[DD-PBE0 on HSE06 geometries] wurtzite AlN (space group P63mc, hexagonal), Os_Al defect, charge 0, spin 1/2, about Cs symmetry, nucleus: Al with 4 N at 1.88 to 1.90 Å, 3.15 Å from the atom with the most spin, mean of 2 alike: quadrupole coupling eQVzz/h of ²⁷Al = -1.83 MHz, net spin on the atom (in its Voronoi cell) = 0.007 electrons
[DD-PBE0 on HSE06 geometries] α-Al2O3 (space group R-3c, rhombohedral), Mn_Al defect, charge -1, spin 5/2, about C3 symmetry, nucleus: Al with 6 O at 1.85 to 1.99 Å, 3.41 Å from the atom with the most spin, mean of 3 alike: quadrupole coupling eQVzz/h of ²⁷Al = -5.49 MHz, net spin on the atom (in its Voronoi cell) = 0.002 electrons
[hybrid DFT (HSE06)] HfZrO4 (hafnium zirconium oxide) (space group Pc, monoclinic), (Al_Hf–Ga_Hf) defect complex, polar orthorhombic phase, Hf and Zr in alternate (001) planes, charge -1, spin 1/2, about C1 symmetry, nucleus: Al with 6 O at 1.85 to 2.04 Å, part of the defect, 1.85 Å from the atom with the most spin (remark: this charge is never the stable one): quadrupole coupling eQVzz/h of ²⁷Al = -6.14 MHz, field-gradient asymmetry η = 0.50, net spin on the atom (in its Voronoi cell) = -0.009 electrons, net s spin on the atom (in its PAW sphere) = -0.004 electrons, net p spin on the atom (in its PAW sphere) = -0.005 electrons, net d spin on the atom (in its PAW sphere) = -0.001 electrons